ThTiF8 in Amm2, #38 was studied in r²SCAN+rVV10, where its magnetic moment per atom equals 0.00 μ_B/atom.
NbTeSe in P3m1, #156 was studied in optB86b-vdW, where its magnetic moment per atom equals 0.00 μ_B/atom.
Within DFT-PBE, LaAl3Ge in I4mm is found to have a magnetic moment per atom of 0.00 μ_B/atom.
Na4SnO3 in Cc, #9 was studied in r²SCAN+rVV10, where its magnetic moment per atom equals 0.00 μ_B/atom.